MgO (Fm-3m), Va_Mg-F_O complex, charge +2, spin 3/2, about C2v symmetry, nucleus: F with 5 Mg at 2.09 to 2.18 Å, part of the defect, 3.05 Å from the atom with the most spin / HSE06 hybrid DFT (remark: HSE06, which gave the structure, may spread the hole too far; in a test radical the isotropic part was over 25% off the all-electron value) / ¹⁹F isotropic hfc constant: -5.07 MHz / anisotropic ¹⁹F hyperfine constant b (A∥ = a + 2b): -1.30 MHz
α-Al2O3 (R-3c), Cl on O's site next to F on O's site, charge -1, spin 1/2, about C1 symmetry, nucleus: F with 3 Al at 1.80 to 2.03 Å and 1 O at 2.06 Å, part of the defect, 1.8 Å from the atom with the most spin / HSE06 hybrid DFT (remark: this charge is never the stable one; in a test radical the isotropic part was over 25% off the all-electron value) / ¹⁹F isotropic hfc constant: 8.07 MHz / anisotropic ¹⁹F hyperfine constant b (A∥ = a + 2b): 56.4 MHz
monoclinic HfO2 (P21/c), F on O's site next to In on Hf's site, charge +1, spin 1/2, on the O site with 3 Hf at a mean 2.08 Å, about C1 symmetry, nucleus: F with 2 Hf at 2.13 to 2.15 Å and 1 In at 2.38 Å, part of the defect, 2.8 Å from the atom with the most spin / PBEsol on HSE06 geometries (remark: in a test radical the isotropic part was over 25% off the all-electron value) / ¹⁹F isotropic hfc constant: -3.40 MHz / anisotropic ¹⁹F hyperfine constant b (A∥ = a + 2b): 5.37 MHz
alpha-GaN, Mn_Ga-F_N complex, charge +1, spin 5/2, about Cs symmetry, nucleus: F with 3 Ga at 2.14 to 2.22 Å and 1 Mn at 2.29 Å, part of the defect, 2.29 Å from the atom with the most spin / r²SCAN on HSE06 geometries (remark: in a test radical the isotropic part was over 25% off the all-electron value) / ¹⁹F isotropic hfc constant: 69.6 MHz / anisotropic ¹⁹F hyperfine constant b (A∥ = a + 2b): 9.19 MHz
4H-SiC, defect pair of vanadium replacing Si and F replacing C, 4H polytype, charge +1, spin 3/2, on the hexagonal site of C and the quasi-cubic site of Si, about C1 symmetry, nucleus: F with 2 Si at 1.91 Å and 1 V at 2.05 Å, part of the defect, 2.05 Å from the atom with the most spin / HSE06 hybrid DFT (remark: this charge is never the stable one; a state with opposed spins is lower; the ground state is unsure; in a test radical the isotropic part was over 25% off the all-electron value) / ¹⁹F isotropic hfc constant: 317 MHz / anisotropic ¹⁹F hyperfine constant b (A∥ = a + 2b): 25.9 MHz
HfSiO4 (I41/amd), F on O's site next to a vacancy of O, charge 0, spin 1/2, about Cs symmetry, nucleus: F with 2 Hf at 2.06 to 2.27 Å and 1 Si at 2.35 Å, part of the defect, 2.35 Å from the atom with the most spin / HSE06 hybrid DFT (remark: this charge is never the stable one; in a test radical the isotropic part was over 25% off the all-electron value) / ¹⁹F isotropic hfc constant: 528 MHz / anisotropic ¹⁹F hyperfine constant b (A∥ = a + 2b): 52.7 MHz